Computed values

PBEsol run on lithium niobate [R3c, no. 161], at 12 GPa finished: enthalpy difference with respect to the R-3c structure = -39.22 meV per atom
LAK run on scandium oxide [R-3, no. 148], at 4 GPa (remark: doubtful: it includes the strain energy of another functional's geometry) finished: enthalpy difference with respect to the R-3c structure = 84.65 meV per atom
PBEsol run on yttrium orthoaluminate [Imma, no. 74], at 2 GPa finished: enthalpy difference with respect to the R-3c structure = -1.87 meV per atom
PET-MAD-S 1.6 (machine-learned potential) run on lanthanum lutetium oxide [Pnma, no. 62], at 4 GPa finished: enthalpy difference with respect to the R-3c structure = -48.53 meV per atom
LDA run on lanthanum ferrite [Imma, no. 74], at 3 GPa (remark: doubtful: it includes the strain energy of another functional's geometry) finished: enthalpy difference with respect to the R-3c structure = 0.100 meV per atom
optB86b-vdW run on LiNbS3 [Cc, no. 9], at 16 GPa (remark: doubtful: it includes the strain energy of another functional's geometry) finished: enthalpy difference with respect to the R-3c structure = -128.5 meV per atom